Computed values

Crystal; System; Method; Remark; Result
amorphous SiO2 with 4.1 OH/nm²; "reaction O-[C5H15N2Si]* + Hf(NMe2)4 → O-Hf(NMe2)3* + [C5H15N2Si]NMe2 (Hf(NMe2)4 = tetrakis(dimethylamido)hafnium) at a full inhibitor layer of tris(dimethylamino)(methyl)silane (bound by SiMe(NMe2)3 + H* → SiC5H15N2* + C2H7N; 1.4 per nm²), 1.45 nm² cell, gas at 10 Pa"; transition-state theory on rev-vdW-DF2//r²SCAN+rVV10; "not checked against measurements; from a constrained structure, not a true saddle; one patch of a glass that a learned potential made; the slab has a lower form; the true top may be higher; with estimated vibrations"; log k (base 10, k in s⁻¹) for the surface reaction from the adsorbed state at 250 °C -7.0
a-Si3N4 with 4.3 NH2/nm² and 4.3 NH/nm²; "reaction RuO4 → RuO4* (in which the surface's Si-N bond parts) at a full inhibitor layer of acetic acid (bound by AcOH + NH2* → C2H3O2* + NH3; 4.3 per nm²), less one molecule per cell,, 1.16 nm² cell, gas at 10 Pa"; transition-state theory on HSE06-D3(BJ)//r²SCAN+rVV10; "not checked against measurements; an upper limit; from a constrained structure, not a true saddle; its edge-sharing tetrahedra may be unusually reactive; one patch of a glass that a learned potential made; other bonds change too; the slab has a lower form; the true top may be higher; with estimated vibrations"; log k (base 10, k in s⁻¹) for the surface reaction from the adsorbed state at 250 °C 1.1
amorphous Al2O3 with 7.2 OH per nm²; "reaction O-H* + MoO2Cl2 → O-MoO2Cl* + HCl at a full inhibitor layer of methanethiol (bound by MeSH + OH* → CH3S* + H2O; 4.5 per nm²), 1.11 nm² cell, gas at 10 Pa"; transition-state theory on optB88-vdW//r²SCAN+rVV10; "not checked against measurements; one patch of a glass that a learned potential made; the slab has a lower form; with estimated vibrations"; log k (base 10, k in s⁻¹) for the surface reaction from the adsorbed state at 400 °C 2.5